When CdSnO2 in P4mm (on the lattice of PbSnO2) is calculated with LDA, the C11 is 42.86 GPa, the C12 is 58.34 GPa, the C13 is -1.26 GPa, the C33 is 14.48 GPa and the C44 is -26.33 GPa. We ran PBE on YGaP2 in P3m1 (remark: doubtful: the cell is unstable against strain in DFT) and found that its C11 is 79.29 GPa, its C12 is 36.52 GPa, its C13 is 45.33 GPa, its C33 is 106.7 GPa and its C44 is -0.27 GPa.